Computed values

## a-InGaZnO$_{4}$ (low density, 5.53 g/cc), O atom (bonded to 2 In and 2 Ga; 2.83 Å from the defect) at an O vacancy holding two H (charge +2; as one H on metal and a hydroxyl; the missing O was bonded to 3 In and 1 Ga; nearest metals Ga at 1.9 Å, In at 2.3 Å, In at 2.4 Å, In at 2.6 Å and In at 3.5 Å)
r2SCAN results
remark: such values missed their lab check; a learned potential made the glass; includes a lasting rearrangement of the glass
C_Q(¹⁷O): 3.85 MHz
electric-field-gradient (EFG) asymmetry η: 0.65